1. Si0.595N0.405:H glass (16 at.% H, 2.310 g/cc): r2SCAN+rVV10 (remark: a learned potential made the glass; this method failed its lab check; its conductivities tend to be low) AF thermal conductivity at 100 K 0.363 W m⁻¹ K⁻¹, AF thermal conductivity at 150 K 0.528 W m⁻¹ K⁻¹, AF thermal conductivity at 200 K 0.641 W m⁻¹ K⁻¹, AF thermal conductivity at 250 K 0.720 W m⁻¹ K⁻¹, AF thermal conductivity at 400 K 0.849 W m⁻¹ K⁻¹, AF thermal conductivity at 500 K 0.891 W m⁻¹ K⁻¹